Computed values

compound	case	theory	remark	result
H-covered Si(001)-2×1	reaction SnH4(g) + H* → SnH3* + H2(g) (exchange with a surface group; the molecule's Sn atom gives one of its own H atoms to the leaving group, and takes the surface's) at a surface Si atom, 2.36 nm² cell	ωB97M-V//r2SCAN+rVV10 with a CCSD(T) cluster correction	not checked against measurements	forward reaction barrier from the adsorbed state 2.18 eV; E<sub>TS</sub> − E(separated reactants) 1.87 eV; ΔE‡_rev (adsorbed products) 2.40 eV; energetic span of the reaction path, desorption included (largest rise from any state to a later one) 2.18 eV
otherwise H-passivated 4H-SiC(000-1) surface with bilayer-high steps	reaction NH2* → NH* + H* (decomposition of an adsorbed fragment; the group's H moves to a surface Si atom that is two bonds from its site) at two neighbouring atoms of a step's edge (Si-NH2 and bare Si), cell cross-section 2.62 nm² parallel to the surface	r2SCAN+rVV10	this method missed its lab check on barriers	E<sub>a</sub> 1.74 eV; reverse barrier 0.81 eV
α-cristobalite SiO2(101) with 4.9 single silanols per nm²	etch step (*NH)2(*O)SiF + H(g) → (*NH)(*O)SiHF + *NH• (H• breaking the Si-N back bond, from the Si side; NH in place of two of the site's O neighbours), 1.63 nm² cell	rev-vdW-DF2//r2SCAN+rVV10	r2SCAN+rVV10 missed its lab check on barriers; semilocal DFT tends to lower or remove radicals' barriers	intrinsic barrier from the adsorbed state 1.18 eV; E<sub>TS</sub> − E<sub>separated</sub> reactants 1.10 eV; maximum energy climb along the reaction path, from any state to a later one 1.18 eV
amorphous Al2O3 with 7.2 OH per nm²	reaction acetone → acetone* (bound by its C and its O), 1.11 nm² cell	HSE06-D3(BJ)//r2SCAN+rVV10	r2SCAN+rVV10 missed its lab check on barriers; a lower path may exist; includes a surface proton's move; one patch of a glass that a learned potential made; the slab has a lower form	transition-state energy relative to the adsorbed state 1.15 eV
amorphous Si<sub>3</sub>N<sub>4</sub>, surface groups: 4.3 NH<sub>2</sub>/nm² + 4.3 NH/nm²	reaction PhSH → SPh* + H* (by S-H scission, opening one of the surface's Si-N bonds; PhSH = benzenethiol), cell footprint 1.16 nm²	rev-vdW-DF2//r2SCAN+rVV10	r2SCAN+rVV10 missed its lab check on barriers; a lower path may exist; its edge-sharing tetrahedra may be unusually reactive; one patch of a glass that a learned potential made; the slab has a lower form	transition-state energy relative to the adsorbed state 0.67 eV; energy of the transition state with respect to the separated reactants -0.09 eV
otherwise clean Si(001)-2×1	reaction Cl* + H* → HCl(g) (recombinative desorption) at the two atoms of one dimer (Ge-Cl and Ge-H), 2.36 nm² cell	HSE06-D3(BJ)//r2SCAN+rVV10	r2SCAN+rVV10 missed its lab check on barriers	E<sub>a</sub> 1.66 eV; ΔE‡_rev (adsorbed products) 0.09 eV; energetic span of the reaction path, desorption included (largest rise from any state to a later one) 1.93 eV